Computed values

formula  symmetry  system  expt.  theory  remark  result
YCoSi  P4/nmm  (100) surface, 7.8 Å film  -  LDA  -  WF 3.64 eV
Mo2WTa3(100) surface  Cmmm, orthorhombic  6.9 Å film  -  HSEsol+SOC  doubtful  density of states within about 0.2 eV of the Fermi energy 0.805 states/eV per atom
Te(010) surface  P2_12_12_1, orthorhombic  17.0 Å film  -  WC  doubtful: it includes the strain energy of another functional's geometry  surface energy 0.21 J m⁻²
ordered InP0.25As0.5Sb0.25  P-4m2, tetragonal  neutral P vacancy, 32-atom cell, from the pure elements  -  MS-B86bl  doubtful: it includes the strain energy of another functional's geometry  E_form 2.32 eV
Ag3SiTe4  Pmn2_1, orthorhombic  -  -  HSE06  -  density of states within about 0.4 eV of the Fermi energy 0.415 states/eV per atom
Ga5Ni4Ru  P4/mmm, tetragonal  -  -  PBEsol  -  wavenumber of the lowest-lying optical phonon at the Brillouin zone centre (negative if imaginary) 66.38 1/cm
SnO  Pca2_1, orthorhombic  free-standing 2D crystal, 2 layers  SnO (P4/nmm): electron affinity = 3.8 eV (printed film about 4 nm thick, UPS)  rVV10  -  electron affinity (EA) 3.00 eV
PtCsF6  -  film with its surfaces parallel to the (11-20) planes, about 8 Å thick (on the ordered crystal's own axes), with Br for the outermost F  -  PBEsol  -  WF 6.19 eV